First-principles data

r²SCAN predicts that orthorhombic SiS2 (silicon disulfide) (I212121) has an average Bader charge of Si of 2.65 e and an average Bader charge of S of -1.33 e.